DFT results

An O atom (bonded to 1 In, 2 Ga and 1 Zn; to 1 In and 2 Ga without the defect; 3.38 Å from the defect) at an O vacancy holding two H (charge +2; as one H on metal and a hydroxyl; the missing O was bonded to 1 Ga and 2 Zn; nearest metals Ga at 2.1 Å, Zn at 2.2 Å, Zn at 2.5 Å, Zn at 3.3 Å and Ga at 3.9 Å) in low-density a-InGaZnO4 (ρ = 5.53 g/cm³) was studied in r2SCAN (remark: not checked against measurements; a learned potential made the glass; without the cell's charged background, about 0.2 eV higher per unit of positive charge; with the core hole its sign may differ), where its initial-state chemical shift of the O 1s binding energy from its mean in the defect-free film equals 0.84 eV and its initial-state O 1s core-level binding energy shift relative to the same atom in the defect-free structure equals 0.72 eV.